According to PBE, Ca3GeP (Pm-3m, no. 221) has a formation energy from the elements of -0.6 eV per atom.
At the PBE level, GeSnO4 (P-4m2, no. 115) shows a formation energy from the elements of -1.4 eV per atom.
At the PBEsol level, NbVC2 (P-6m2, no. 187) shows a formation energy from the elements of -0.1 eV per atom.
According to LDA, boron monophosphide (Fmm2, no. 42) has a formation energy from the elements of 0.0 eV per atom. In experiments on BP (phase not stated), the formation enthalpy is -27.6 kcal/mol (298 K, crystalline, fluorine bomb calorimetry).
According to LDA, InScN2 (P-3m1, no. 164) (remark: doubtful: it includes the strain energy of another functional's geometry) has a formation energy from the elements of -1.2 eV per atom.
At the BLYP level, TiLa2SrO6 (R32, no. 155) shows a formation energy from the elements of -3.2 eV per atom.
At the PET-OMat-S (machine-learned potential) level, VSn3S8 (Pmm2, no. 25) (remark: doubtful: it includes the strain energy of another functional's geometry) shows a formation energy from the elements of -0.2 eV per atom.
At the WC level, calcium hydride bromide (P63/mmc, no. 194) shows a formation energy from the elements of -1.5 eV per atom.
At the PET-OMat-S (machine-learned potential) level, silver indium ditelluride (P-4m2, no. 115) shows a formation energy from the elements of -0.3 eV per atom. When AgInTe2 (I-42d) is measured, the formation enthalpy is -123 kJ/mol, or -0.3187 eV/atom.
According to r2SCAN, FeCo3 (Pm-3m, no. 221) has a formation energy from the elements of 0.0 eV per atom.
According to PBEsol, Mg6S5Te (P3m1) has a formation energy from the elements of -1.3 eV per atom.
At the RPBE level, ZrHf3O8 (Pmm2, no. 25) (remark: doubtful: it includes the strain energy of another functional's geometry) shows a formation energy from the elements of -3.2 eV per atom.
At the PET-OMAD-S (machine-learned potential) level, Au8HfBaSb4 (C2/m, no. 12) shows a formation energy from the elements of -0.2 eV per atom.
According to PBE, PbHgRh2Li4 (R3m, no. 160) (remark: doubtful: it includes the strain energy of another functional's geometry) has a formation energy from the elements of -0.3 eV per atom.
At the SevenNet-l3i5 (machine-learned potential) level, ZrGe5N8 (R-3m, no. 166) shows a formation energy from the elements of -0.1 eV per atom.
At the PBEsol+SOC level, W2CTa (R-3m, no. 166) (remark: doubtful: it includes the strain energy of another functional's geometry) shows a formation energy from the elements of 0.0 eV per atom.
At the PBE level, Sc2F3Cl3 (P-6m2, no. 187) (remark: doubtful: it includes the strain energy of another functional's geometry) shows a formation energy from the elements of -2.4 eV per atom.
According to revPBE, SnCdCa (P-62m, no. 189) (remark: doubtful: it includes the strain energy of another functional's geometry) has a formation energy from the elements of -0.4 eV per atom.
According to PBE, AlYSc3N5 (R3m, no. 160) has a formation energy from the elements of -1.6 eV per atom.
At the PET-MAD-S 1.6 (machine-learned potential) level, AlYIn2N4 (Cm, no. 8) shows a formation energy from the elements of -0.8 eV per atom.
According to PET-MAD-S 1.6 (machine-learned potential), a free-standing 2D crystal of Hf4Se4TeS3 has a formation energy from the elements of -1.6 eV per atom.
According to PBE, Ge2Sn5C5 (P3m1, no. 156) (remark: doubtful: it includes the strain energy of another functional's geometry) has a formation energy from the elements of 1.2 eV per atom.
According to MACE-MPA-0 (machine-learned potential), CeBaNaSbO6 (F-43m, no. 216) has a formation energy from the elements of -2.6 eV per atom.
According to PBEsol, Au2MnBa (P4/mmm, no. 123) has a formation energy from the elements of -0.1 eV per atom.